PBE0 gives CaGa2Se2Te2 (space group Cccm) a calculated band gap of 2.48 eV.
LDA gives Cu3Au-type CdPt<sub>3</sub> (at the lattice parameters of Pt<sub>3</sub>In) a density of states within about 0.2 eV of the Fermi level of 0.889 states/eV per atom and a mean Fermi velocity of 4.442 10⁵ m/s.
PBEsol predicts that PbCdSSe (space group P63mc) has a mean electronic relative permittivity of 7.581 and a long-wavelength refractive index (mean over directions) of 2.753.
MS-PBEl predicts that tetragonal GdNSn (space group P4/nmm) has a net moment of 2.20 μB/atom.